Simulation summary

Calculations on ZnB₂S₄O₁₆ (P2₁/c) with r2SCAN yield a convex hull distance ΔE_hull of 0.0 meV/atom, a cohesive energy of 4.70 eV atom⁻¹ and a ρ_calc of 2.89 g/cm^3.

With r2SCAN+U+rVV10, we obtain for HfVCl₆ (P3̄1c) a mean atomic volume of 24.5 Å³ per atom.

With r2SCAN, we obtain for Ti₄VCo₅ (P4/mmm) a reflectance at 450 nm of 55 %, a reflectance at 550 nm of 50 %, a reflectance at 633 nm of 49 % and a reflectance at 650 nm of 49 %.

With r2SCAN, we obtain for Ti4Ru5Ge (P4/mmm) an interband imaginary permittivity ε″ at 3 eV of 33 and an interband imaginary permittivity ε″ at 5 eV of 14.

With r2SCAN, we obtain for Sr₅Ga₅Bi (P6̄m2) a formation enthalpy of -0.62 eV atom⁻¹.

With r2SCAN+rVV10, we obtain for PbCN2 (Pnma) a formation enthalpy of 0.03 eV atom⁻¹.

Calculations on FeAlIrO₆ (P3̄1c) with r2SCAN+U yield a DOS at EF of 0.075 per eV per atom.

With r2SCAN+rVV10, we obtain for tin sesquiselenide (R3̄c) an elastic tensor component C11 of 68.4 GPa, an elastic tensor component C12 of 45.3 GPa, an elastic tensor component C13 of 46.7 GPa, an elastic tensor component C33 of 91.4 GPa, an elastic tensor component C44 of 17.4 GPa and an elastic tensor component C14 of -2.0 GPa.

Calculations on Sc2ZrAl2 (Cmcm) with r2SCAN yield a formation enthalpy of -0.39 eV atom⁻¹.

Calculations on Ba₂CePtO₆ (Fm3̄m) with HSE06 yield a calculated band gap Eg of 3.16 eV.

With HSE06, we obtain for SrZnZr2N4 (Cmcm) a calculated band gap Eg of 1.43 eV.

With r2SCAN+rVV10, we obtain for AgScSnTe₃ (Cmcm) an electron effective mass of 0.34 m_e.